Li$_{2}$RbTe$_{2}$Tl [P4mm] was studied in vdW-DF, where its volume equals 33.3 Å³/atom. Within r2SCAN meta-GGA, CoNi$_{2}$PtSi$_{4}$ [Pm] is found to have a cell parameter a of 5.207 Å, a lattice parameter b of 3.361 Å, a c-axis length of 5.758 Å, a density of 7.969 g cm⁻³, an average nearest-neighbor distance of 2.291 Å and a β (conventional cell) of 90.36 degrees. C$_{2}$I$_{4}$O$_{2}$Pt$_{2}$ [C2/c] (at 2 GPa) was studied in rev-vdW-DF2, where its volume equals 25.3 Å³/atom. Within MS0, CrIr$_{6}$Ta [P4/mmm] is found to have a N(E) within ~0.2 eV of E$_{F}$ of 0.589 states/eV per atom, a spin polarization ratio near the Fermi energy of 23.10 % and a largest on-site spin moment of 2.093 Bohr magnetons. Within EV93, F$_{2}$GaH$_{4}$La [I4/mmm] is found to have a m$_{e}$* of 1.13 m_e. Within r2SCAN meta-GGA, AtBi$_{3}$O$_{4}$ [P4/mmm] is found to have an enthalpy of formation of -1.25 eV per atom. ordered Cs$_{0.75}$Na$_{0.25}$S [Immm] was studied in rMGGAC, where its harmonic mean of the directional hole effective masses equals 1.423 m_e. Within r²SCAN+D3(BJ), Br$_{2}$ClTi [Amm2] (on the lattice of ZrBr2Cl) is found to have a computed band-gap energy of 0.55 eV. BiO$_{6}$Sr$_{2}$Ta [Fm$\bar{3}$m] was studied in r²SCAN+SOC, where its computed direct band gap equals 2.225 eV. Within r2SCAN meta-GGA, ordered YAs$_{0.5}$Sb$_{0.5}$ [P4/mmm] is found to have a cell parameter a of 4.262 Å, a c-axis length of 6.033 Å, a density of 5.675 g cm⁻³ and an average nearest-neighbor distance of 3.014 Å. Bi$_{2}$O$_{9}$Si$_{3}$ [P6$_{3}$/m] (+0.75% biaxial strain in the (10-10) plane) was studied in r2SCAN meta-GGA, where its computed direct band gap equals 4.229 eV. Within Stillinger-Weber (force field), Cd4ZnSe3STe [C2] (C2 order with 50% unlike pairs) is found to have a Voigt–Reuss–Hill shear modulus of 28.35 GPa, an E$_{VRH}$ of 72.60 GPa, a largest normal-mode wavenumber at the simulation cell's Brillouin-zone center of 396.6 1/cm, an energy measured from that of the Imm2 ordering with an unlike-pair fraction of 40% of 1.119 meV/atom, a polycrystalline Poisson's ratio ν (Hill average) of 0.281 and a longitudinal wave velocity of the polycrystalline aggregate of 4.081 km s⁻¹.